Computed values

ZrTi6N7 [I4/mmm] | PBEsol | formation energy per atom: -1.89 eV per atom
LiMnO2 [Fddd], neutral Li-on-Mn antisite, 32-atom cell, from the pure elements | r2SCAN | E_form: 0.52 eV
Cs2TaSI5 [I4mm], P replacing S (P(S)), 1 out of 4 | PBEsol | computed largest gap near EF: 0.553 eV | computed gap between the highest occupied and lowest unoccupied levels: 0.000 eV
PtSeTe [P3m1], (11-20) surface, 5.9 Å film | PBEsol | γ_surf: 0.86 J m⁻²
SrRuSi2 [P21/m] | mBEEF (remark: doubtful: it includes the strain energy of another functional's geometry) | formation energy per atom: -0.51 eV per atom
ZrHf2S [Cmcm] | PBEsol | formation energy per atom: -0.86 eV per atom
NiPbF6 [R-3], (10-10) surface, 6.0 Å film | PBEsol+DMFT | largest long-lived d-shell local moment in the paramagnetic state: 1.935 μB | largest unscreened (instantaneous) d-shell local moment: 1.953 μB
Ta5Sb4 [I4/m], (0 0 1) surface plane, 7.0-Å-thick slab | HISS | workfunction: 4.64 eV
Ga7P4As3 [Cm], neutral antisite As on the Ga sublattice (As(Ga)) (site 7 of 7), vs. pure elements, 42 atoms/cell | r2SCAN+D3(BJ) (remark: doubtful: it includes the strain energy of another functional's geometry) | E_form: 2.68 eV
Ta8Au [I4/mmm], (0 0 1) surface plane, 6.8-Å-thick slab | r2SCAN | workfunction: 4.06 eV
ScInTe3 [Cmc21], sheet, 1 layer | HSE06 | me*: 0.29 m_0
Cu10Sn3 [P6_3/m], Al replacing Sn (Al(Sn)), 1 out of 6 | r2SCAN+SOC (remark: doubtful) | mean density of states in a window of roughly ±0.4 eV centred on EF: 0.215 states/eV per atom
RbCl2 [I4/mmm], Se replacing Cl (Se(Cl)) (6-fold site), 1 out of 20 | DD-r2SCANH | total magnetization of the cell: 1 μB | highest spin moment of any atom: 0.549 μB
YNi3Cu9 [P-1] | HSE06 | mean density of states in a window of roughly ±0.4 eV centred on EF: 0.328 states/eV per atom
BaNb4O6 [Cmmm], P replacing O (P(O)) (4-fold site), 1 out of 18 | HSE06 (remark: doubtful: it includes the strain energy of another functional's geometry) | substitution energy: 6.51 eV
Ti4CrAlN2 [P-6m2], (11-20) surface plane, 5.9-Å-thick slab | PBEsol (remark: doubtful) | mean density of states in a window of roughly ±0.2 eV centred on EF: 0.800 states/eV per atom | spin polarisation of the electronic states near the Fermi level: -11.43 % | highest spin moment of any atom: 1.152 μB
Sc5CuZn4 [P4/mmm], neutral Sc vacancy (V(Sc)) (site 3 of 3), 40 atoms per supercell | r2SCAN+rVV10 | mean density of states in a window of roughly ±0.4 eV centred on EF: 0.709 states/eV per atom
CaHgO2 [P6_3/mmc], (11-20) surface plane, 3.6-Å-thick slab | HISS | electron affinity: 1.91 eV
Pb3TeO4I2 [Amm2] | r2SCAN | V/N: 22.8 Å3/atom
Pt3Al [Pm-3m], Mo replacing Al (Mo(Al)), 1 out of 8 | OFR2 (remark: doubtful: it includes the strain energy of another functional's geometry) | substitution energy: 1.39 eV
delta-Pd2Al3, Be replacing Pd (Be(Pd)), 1 out of 18 | r2SCAN | substitution energy: 2.14 eV
ZrNbMoIr [F-43m], Sn replacing Nb (Sn(Nb)), dopant: Sn, 25% | optB88-vdW | mean density of states in a window of roughly ±0.4 eV centred on EF: 0.434 states/eV per atom
rhombohedral potassium niobate, Se replacing Nb (Se(Nb)), 1 out of 9 | HSE06 | computed largest gap near EF: 2.292 eV | computed gap between the highest occupied and lowest unoccupied levels: 1.492 eV | total magnetization of the cell: 1 μB | highest spin moment of any atom: 0.149 μB
Zr4RhCo [I422], Hf replacing Zr (Hf(Zr)), 1 out of 16 | HSE06 | substitution energy: -0.03 eV
Pt2Al3 [P-3m1], Zr replacing Pt (Zr(Pt)), 1 out of 18 | r2SCAN | substitution energy: 4.73 eV
CdPSe2S [C2/m] | LDA (remark: doubtful) | mh* (harmonic average over directions): 0.682 m_0
Al4CN2O [I-42m], neutral O vacancy (V(O)), 40 atoms per supercell | DD-RSH-CAM | computed largest gap near EF: 3.246 eV | computed gap between the highest occupied and lowest unoccupied levels: 3.246 eV
TiMnCo4 [F-43m] | r2SCAN (remark: doubtful) | mean density of states in a window of roughly ±0.4 eV centred on EF: 0.882 states/eV per atom | spin polarisation of the electronic states near the Fermi level: -52.30 % | highest spin moment of any atom: 3.762 μB
MnNi2Al3 [P4/mmm] | PBEsol | formation energy per atom: -0.53 eV per atom
Ti3Mo3Ge2Si [P-62m], (10-10) surface plane, 18.1-Å-thick slab | r2SCAN | mean nearest-neighbour distance: 2.539 Å | film thickness measured between the outermost atomic centers: 16.32 Å | closest atom–atom distance: 2.421 Å
TiAl2 [Pmmn], (0 0 1) surface plane, 8.4-Å-thick slab | PBEsol | γ_surf: 1.58 J m⁻²
InSb4Te7 [P-3m1], neutral antisite In on the Sb sublattice (In(Sb)) (site 1 of 2), 36 atoms per supercell | r2SCAN+D3(BJ) | average outward displacement of the defect's nearest neighbors: -0.036 Å | greatest distance moved by any host atom: 0.077 Å